Calculated properties

Crystal  System  Theory  Remark  Integrated IR absorption intensity per cell, summed over both in-plane polarisations [km/mol]
low-cristobalite SiO2(101) (single-silanol coverage: 4.9 nm⁻²)  band of the Hf-O stretch of OH bonded to Hf (the 3rd highest in wavenumber of 3 such; 2 modes per cell) at the reacting site before the step Hf-O-H* + SiCl4 → Hf-O-SiCl3* + HCl (earlier: HfCl4 binds at O-H and loses Cl as HCl, then H2O replaces the grafted group's Cl with OH, releasing HCl (three times)), simulation cell of 1.6 nm²  DFT-PBEsol  not checked against measurements; rough, from few k-points  410